With detailed balance with unit sticking on optB88-vdW//rev-vdW-DF2, we obtain for surface-bound CH<sub>2</sub>NH on aluminum-terminated RuAl(100) (remark: the same calculation in rev-vdW-DF2 missed its lab check on binding energies) a log10 of the rate constant for desorption in s⁻¹ at 200 °C of -1.2, a log10 of the rate constant for desorption in s⁻¹ at 300 °C of 2.1 and a log10 of the rate constant for desorption in s⁻¹ at 400 °C of 4.4.
With detailed balance with unit sticking on optB88-vdW//rev-vdW-DF2, we obtain for the HBr–TiSi<sub>2</sub>(131) adsorption system (Strukturbericht C54 substrate, Si/Ti termination, Miller indices in the a < b < c setting) (remark: the same calculation in rev-vdW-DF2 missed its lab check on binding energies; some starts fell apart, so it may be short-lived) a log10 of the rate constant for desorption in s⁻¹ at 200 °C of 12.4, a log10 of the rate constant for desorption in s⁻¹ at 300 °C of 12.7 and a log10 of the rate constant for desorption in s⁻¹ at 400 °C of 12.9.
With detailed balance with unit sticking on rev-vdW-DF2, we obtain for surface-bound HI on aluminum-terminated Al<sub>3</sub>Ta(110) (remark: this method missed its lab check on binding energies; some starts fell apart, so it may be short-lived) a log10 of the rate constant for desorption in s⁻¹ at 200 °C of 11.5, a log10 of the rate constant for desorption in s⁻¹ at 300 °C of 11.9 and a log10 of the rate constant for desorption in s⁻¹ at 400 °C of 12.2.
With detailed balance with unit sticking on optB88-vdW//rev-vdW-DF2, we obtain for SiI<sub>3</sub>OC(CH<sub>3</sub>)(CHC(CH<sub>3</sub>)(O)) adsorbate on the Si-terminated (111) surface of NiSi<sub>2</sub> (remark: the same calculation in rev-vdW-DF2 missed its lab check on binding energies; a lower, chelated state may have been missed) a log10 of the rate constant for desorption in s⁻¹ at 200 °C of -2.8, a log10 of the rate constant for desorption in s⁻¹ at 300 °C of 1.2 and a log10 of the rate constant for desorption in s⁻¹ at 400 °C of 3.9.
Calculations on SiCl<sub>2</sub>* on tetragonal MoSi<sub>2</sub>(110) (Mo/Si termination) with detailed balance with unit sticking on rev-vdW-DF2 (remark: this method missed its lab check on binding energies) yield a log10 of the rate constant for desorption in s⁻¹ at 200 °C of -7.7, a log10 of the rate constant for desorption in s⁻¹ at 300 °C of -3.5 and a log10 of the rate constant for desorption in s⁻¹ at 400 °C of -0.6.
Calculations on Al(CH<sub>3</sub>)Cl<sub>2</sub>(ads) on NiAl(110) with Al/Ni termination with detailed balance with unit sticking on RPBE//rev-vdW-DF2 (remark: the same calculation in rev-vdW-DF2 missed its lab check on binding energies) yield a log10 of the rate constant for desorption in s⁻¹ at 200 °C of 11.2, a log10 of the rate constant for desorption in s⁻¹ at 300 °C of 12.1 and a log10 of the rate constant for desorption in s⁻¹ at 400 °C of 12.8.
With detailed balance with unit sticking on rev-vdW-DF2, we obtain for Al(N(CH<sub>3</sub>)<sub>2</sub>)F<sub>2</sub>(ads) on IrAl(110) terminated by a mixed Al/Ir layer (remark: this method missed its lab check on binding energies) a log10 of the rate constant for desorption in s⁻¹ at 200 °C of -8.5, a log10 of the rate constant for desorption in s⁻¹ at 300 °C of -3.8 and a log10 of the rate constant for desorption in s⁻¹ at 400 °C of -0.5.
Calculations on (CH3)2NNH2 adsorbed on the Mo(110) surface with detailed balance with unit sticking on RPBE//rev-vdW-DF2 (remark: the same calculation in rev-vdW-DF2 missed its lab check on binding energies) yield a log10 of the rate constant for desorption in s⁻¹ at 200 °C of 12.3, a log10 of the rate constant for desorption in s⁻¹ at 300 °C of 13.2 and a log10 of the rate constant for desorption in s⁻¹ at 400 °C of 13.8.
Calculations on AlI(ads) on CoAl(110) with Al/Co termination with detailed balance with unit sticking on RPBE//rev-vdW-DF2 (remark: the same calculation in rev-vdW-DF2 missed its lab check on binding energies) yield a log10 of the rate constant for desorption in s⁻¹ at 200 °C of -11.3, a log10 of the rate constant for desorption in s⁻¹ at 300 °C of -6.5 and a log10 of the rate constant for desorption in s⁻¹ at 400 °C of -3.2.
Calculations on the cyclo[CH<sub>2</sub>CH<sub>2</sub>CH<sub>2</sub>CH<sub>2</sub>CHCH] surface species on ruthenium (0001) with detailed balance with unit sticking on rev-vdW-DF2 (remark: this method missed its lab check on binding energies) yield a log10 of the rate constant for desorption in s⁻¹ at 200 °C of 1.4, a log10 of the rate constant for desorption in s⁻¹ at 300 °C of 4.2 and a log10 of the rate constant for desorption in s⁻¹ at 400 °C of 6.1.
Calculations on RhCl(PF3)2* on the Si-terminated RhSi(011) surface (MnP structure type, axes b < a < c) with detailed balance with unit sticking on r²SCAN+rVV10//rev-vdW-DF2 (remark: the same calculation in rev-vdW-DF2 missed its lab check on binding energies) yield a log10 of the rate constant for desorption in s⁻¹ at 200 °C of -25.3, a log10 of the rate constant for desorption in s⁻¹ at 300 °C of -17.8 and a log10 of the rate constant for desorption in s⁻¹ at 400 °C of -12.6.
With detailed balance with unit sticking on optB88-vdW//rev-vdW-DF2, we obtain for the cyclo[CH<sub>2</sub>CH<sub>2</sub>CH<sub>2</sub>CH<sub>2</sub>CH<sub>2</sub>CH<sub>2</sub>] surface species on nickel (111) (remark: the same calculation in rev-vdW-DF2 missed its lab check on binding energies) a log10 of the rate constant for desorption in s⁻¹ at 200 °C of 7.7, a log10 of the rate constant for desorption in s⁻¹ at 300 °C of 9.0 and a log10 of the rate constant for desorption in s⁻¹ at 400 °C of 9.9.
Calculations on RhCp(CO)2 adsorbed on Rh(211) with detailed balance with unit sticking on rev-vdW-DF2 (remark: this method missed its lab check on binding energies; a bond is so stretched that an adsorbate may be little more than its pieces) yield a log10 of the rate constant for desorption in s⁻¹ at 200 °C of -32.6, a log10 of the rate constant for desorption in s⁻¹ at 300 °C of -23.7 and a log10 of the rate constant for desorption in s⁻¹ at 400 °C of -17.5.
Calculations on I adatom on Si/Ti-terminated Ti<sub>5</sub>Si<sub>3</sub>(0001) with detailed balance with unit sticking on RPBE//rev-vdW-DF2 (remark: the same calculation in rev-vdW-DF2 missed its lab check on binding energies; its magnetic state may differ from rev-vdW-DF2's; the program warned about an electronic state) yield a log10 of the rate constant for desorption in s⁻¹ at 200 °C of -21.6, a log10 of the rate constant for desorption in s⁻¹ at 300 °C of -15.3 and a log10 of the rate constant for desorption in s⁻¹ at 400 °C of -11.0.
Calculations on C<sub>2</sub>H<sub>4</sub> adsorbed on the Ir (111) facet with detailed balance with unit sticking on RPBE//rev-vdW-DF2 (remark: the same calculation in rev-vdW-DF2 missed its lab check on binding energies) yield a log10 of the rate constant for desorption in s⁻¹ at 200 °C of 11.0, a log10 of the rate constant for desorption in s⁻¹ at 300 °C of 12.0 and a log10 of the rate constant for desorption in s⁻¹ at 400 °C of 12.7.
With detailed balance with unit sticking on optB88-vdW//rev-vdW-DF2, we obtain for Al(MeCp)I2 adsorbed on Al/Sc-terminated Al3Sc(111) (remark: the same calculation in rev-vdW-DF2 missed its lab check on binding energies) a log10 of the rate constant for desorption in s⁻¹ at 200 °C of -9.4, a log10 of the rate constant for desorption in s⁻¹ at 300 °C of -4.7 and a log10 of the rate constant for desorption in s⁻¹ at 400 °C of -1.5.
With detailed balance with unit sticking on optB88-vdW//rev-vdW-DF2, we obtain for Al(CH<sub>3</sub>)Cl<sub>2</sub> adsorbate on Al-terminated γ-TiAl (110) (remark: the same calculation in rev-vdW-DF2 missed its lab check on binding energies) a log10 of the rate constant for desorption in s⁻¹ at 200 °C of -0.6, a log10 of the rate constant for desorption in s⁻¹ at 300 °C of 2.5 and a log10 of the rate constant for desorption in s⁻¹ at 400 °C of 4.6.
With detailed balance with unit sticking on r²SCAN+rVV10//rev-vdW-DF2, we obtain for surface-bound C<sub>2</sub>H<sub>4</sub> on silicon-terminated TaSi<sub>2</sub>(10-12) (remark: the same calculation in rev-vdW-DF2 missed its lab check on binding energies) a log10 of the rate constant for desorption in s⁻¹ at 200 °C of 4.0, a log10 of the rate constant for desorption in s⁻¹ at 300 °C of 6.3 and a log10 of the rate constant for desorption in s⁻¹ at 400 °C of 7.9.
Calculations on HN(CH3)2 adsorbed on Hf/N-terminated HfN(100) with detailed balance with unit sticking on rev-vdW-DF2 (remark: this method missed its lab check on binding energies; the program warned about an electronic state) yield a log10 of the rate constant for desorption in s⁻¹ at 200 °C of 4.8, a log10 of the rate constant for desorption in s⁻¹ at 300 °C of 6.9 and a log10 of the rate constant for desorption in s⁻¹ at 400 °C of 8.3.
Calculations on the Si-terminated TiSi(210) slab with HN(CH<sub>3</sub>)<sub>2</sub> adsorbed (bulk axes b < c < a) with detailed balance with unit sticking on rev-vdW-DF2 (remark: this method missed its lab check on binding energies) yield a log10 of the rate constant for desorption in s⁻¹ at 200 °C of 3.0, a log10 of the rate constant for desorption in s⁻¹ at 300 °C of 5.3 and a log10 of the rate constant for desorption in s⁻¹ at 400 °C of 7.0.
With detailed balance with unit sticking on optB88-vdW//rev-vdW-DF2, we obtain for SiCl<sub>3</sub>OC(CH<sub>3</sub>)(CHC(CH<sub>3</sub>)(O)) on the Co/Si-terminated CoSi<sub>2</sub>(110) surface (remark: the same calculation in rev-vdW-DF2 missed its lab check on binding energies; a lower, chelated state may have been missed) a log10 of the rate constant for desorption in s⁻¹ at 200 °C of -0.2, a log10 of the rate constant for desorption in s⁻¹ at 300 °C of 3.3 and a log10 of the rate constant for desorption in s⁻¹ at 400 °C of 5.7.
Calculations on WBr4 adsorbed on the Si-terminated (112) surface of tetragonal WSi2 with detailed balance with unit sticking on r²SCAN+rVV10//rev-vdW-DF2 (remark: the same calculation in rev-vdW-DF2 missed its lab check on binding energies; the surface itself rearranges) yield a log10 of the rate constant for desorption in s⁻¹ at 200 °C of -13.7, a log10 of the rate constant for desorption in s⁻¹ at 300 °C of -8.2 and a log10 of the rate constant for desorption in s⁻¹ at 400 °C of -4.3.
Calculations on SiI3N(CH3)2 adsorbed on Si-terminated Mo5Si3(110) with detailed balance with unit sticking on rev-vdW-DF2 (remark: this method missed its lab check on binding energies) yield a log10 of the rate constant for desorption in s⁻¹ at 200 °C of 8.0, a log10 of the rate constant for desorption in s⁻¹ at 300 °C of 9.7 and a log10 of the rate constant for desorption in s⁻¹ at 400 °C of 10.9.
Calculations on SiH<sub>3</sub>CH<sub>3</sub> adsorbed on the W (110) facet with detailed balance with unit sticking on r²SCAN+rVV10//rev-vdW-DF2 (remark: the same calculation in rev-vdW-DF2 missed its lab check on binding energies) yield a log10 of the rate constant for desorption in s⁻¹ at 200 °C of -18.8, a log10 of the rate constant for desorption in s⁻¹ at 300 °C of -12.6 and a log10 of the rate constant for desorption in s⁻¹ at 400 °C of -8.3.
Calculations on the cyclo[C(CH<sub>2</sub>CH<sub>3</sub>)CH<sub>2</sub>CH<sub>2</sub>CH<sub>2</sub>CH] surface species on cobalt (0001) with detailed balance with unit sticking on optB88-vdW//rev-vdW-DF2 (remark: the same calculation in rev-vdW-DF2 missed its lab check on binding energies) yield a log10 of the rate constant for desorption in s⁻¹ at 200 °C of 6.7, a log10 of the rate constant for desorption in s⁻¹ at 300 °C of 8.7 and a log10 of the rate constant for desorption in s⁻¹ at 400 °C of 10.1.
Calculations on Al(CH3)2Cp adsorbed on Al/Rh-terminated RhAl(110) with detailed balance with unit sticking on optB88-vdW//rev-vdW-DF2 (remark: the same calculation in rev-vdW-DF2 missed its lab check on binding energies) yield a log10 of the rate constant for desorption in s⁻¹ at 200 °C of -2.3, a log10 of the rate constant for desorption in s⁻¹ at 300 °C of 1.7 and a log10 of the rate constant for desorption in s⁻¹ at 400 °C of 4.4.
Calculations on SiCl(CH<sub>3</sub>)<sub>3</sub> adsorbed on the Cu (111) facet with detailed balance with unit sticking on r²SCAN+rVV10//rev-vdW-DF2 (remark: the same calculation in rev-vdW-DF2 missed its lab check on binding energies) yield a log10 of the rate constant for desorption in s⁻¹ at 200 °C of 9.9, a log10 of the rate constant for desorption in s⁻¹ at 300 °C of 10.8 and a log10 of the rate constant for desorption in s⁻¹ at 400 °C of 11.5.
With detailed balance with unit sticking on r²SCAN+rVV10//rev-vdW-DF2, we obtain for CH<sub>3</sub>Cl adsorbed at the Ni-terminated (100) face of δ-Ni<sub>2</sub>Si, with axes b < a < c (remark: the same calculation in rev-vdW-DF2 missed its lab check on binding energies) a log10 of the rate constant for desorption in s⁻¹ at 200 °C of 6.1, a log10 of the rate constant for desorption in s⁻¹ at 300 °C of 7.6 and a log10 of the rate constant for desorption in s⁻¹ at 400 °C of 8.6.